First-principles data

r²SCAN run on CoGa2 (space group No. 11), Al substitutional on Ga (11-fold site), 1/24 substitution finished: substitutional energy = -0.39 eV
r²SCAN run on CsIO3 (space group No. 31) (remark: doubtful: two programs disagree under PBEsol) finished: formation energy from the elements = -1.13 eV/atom [lab value: CsIO3 (phase not stated): formation enthalpy = -1.091 eV/atom (298 K)]
r²SCAN run on Nb11ReAl4 (space group Cc), far pair finished: minimum distance between the two rhenium atoms = 4.803 angstrom
GGA-PBEsol run on Mg2Cr2O7 (space group C2/m) finished: formation energy from the elements = -2.21 eV/atom
r²SCAN run on TaCo2Ni, slab cut parallel to the (100) plane, ≈9 Å thick, Co → Cu substitution at the outermost Co sites finished: computed VBM–CBM gap = 0.00 eV
GGA-PBEsol run on Tl2ReCl2Br4 (space group C2/m), (001) surface, 5.9 Å film (remark: not the ground state) finished: maximum atom-resolved spin moment = 1.864 μB
vdW-DF2 run on YZr3 (space group No. 194), (0001) face, 10.4 Å thick finished: work function φ = 3.07 eV
GGA-PBEsol run on NaYTl2Cl6 (space group No. 148), (11-20) face, 3.8 Å thick finished: E_vac − E_CBM = 3.40 eV
LDA run on MgSnSi2O6 (space group R3) finished: orientationally averaged effective hole mass (harmonic average) = 1.207 m0
GGA-PBEsol run on Cu2InAlTe4 (space group I-4), (100) surface, 12.2 Å film finished: ionization potential = 4.73 eV
r²SCAN run on Ti2Ni (space group I4/mmm) finished: a = 2.992 angstrom, unit cell dimension c = 9.680 angstrom, ρ_calc = 5.919 g/cm3, mean nearest-neighbour (NN) spacing = 2.605 angstrom, shortest interatomic distance = 2.605 angstrom
HSE run on In3Se2 (space group R-3m), (10-11) surface, 10.5 Å film finished: work function φ = 4.34 eV